| Crystal | Symmetry | Method | me* [m0] |
|---|---|---|---|
| Cl8LiTlY2 | P2/m | r²SCAN+rVV10 | 2.20 |
| C9H8N2O7S | P-1 | r²SCAN+rVV10 | 3.00 |
| C18H10F2N2O | P-1 | r²SCAN+rVV10 | 6.00 |
| rubidium calcium chloride | I4/mcm | r²SCAN+rVV10 | 0.43 |
| Be2MnBr6 | Ibam | r²SCAN+U+rVV10 | 18.00 |
| O2PbPt | Imma | r2SCAN meta-GGA | 0.80 |
| Ag2HoTe4Y | Cmm2 | r²SCAN+rVV10 | 0.52 |
| CeN4Zr2 | R-3m | r2SCAN meta-GGA | 13.00 |
| La2O7Sc2Sr | I4/mmm | r2SCAN meta-GGA | 1.10 |
| Cu3PO4 | P-3m1 | r2SCAN meta-GGA | 0.85 |
| Cd3Cl8Ga2 | C2/m | r²SCAN+rVV10 | 0.69 |
| I6In2MnPb | R3 | r²SCAN+U+rVV10 | 0.81 |